Formula  Symmetry  Method  Total energy with respect to the CuPt structure type [meV per atom]
AuPt  Pm-3m  EAM (force field)  -14.59